DFT results

hexagonal PdSn(11-20) surface (P63/mmc), 4.1 Å thick film | r²SCAN+SOC | WF: 4.69 eV
tetragonal MgHf2Ga9 (P4/mmm) | r2SCAN meta-GGA | D(E) averaged from about 0.4 eV below to about 0.4 eV above EF: 0.385 states/eV per atom
orthorhombic Nb5Ir7 (Pmm2), neutral iridium vacancy (V_Ir) (site 3 of 5), periodic cell with 24 atoms | r2SCAN meta-GGA | D(E) averaged from about 0.4 eV below to about 0.4 eV above EF: 0.808 states/eV per atom
tetragonal WCr4 (I4/m), neutral oxygen interstitial (O_i), W-rich limit, 25-atom supercell | SCAN (remark: doubtful: it includes the strain energy of another functional's geometry) | formation energy: -1.06 eV